{"compound": "Na2WMn3O8", "space_group": "C2/c", "method": "PBE+U", "ΔEf [eV/atom]": -2.09}
{"compound": "Ca2AsCl", "space_group": "P3m1", "system": "+3% (0001) biaxial strain", "method": "PBE+D3", "average volume per atom [Å3/atom]": 30.9}
{"compound": "HfZrTi2O8", "space_group": "Imm2", "method": "PBE", "ΔEf [eV/atom]": -3.19}
{"compound": "SrBaRu2O6", "space_group": "Fm-3m", "system": "under 8 GPa", "method": "r²SCAN", "net magnetization [μB/atom]": 0.41}